Computed values

## adsorbate-free Ir(111), Co atom (in C2CoNO3; bonded to 2 C and N, and to 2 Ir of the surface) of reacted Co(CO)3(NO) (split into C2CoNO3 (on Ir) and CO (on Ir)), coverage 0.98 per nm²
RPBE ΔSCF on r2SCAN+rVV10 geometries results
remark: its lab check passed, but had no case like this; its calibration, in a metal, may not carry over; other products may be lower; less sure for a transition metal in a compound
BE(Co 2p3/2) relative to the Fermi edge with single-line experimental calibration: 778.94 eV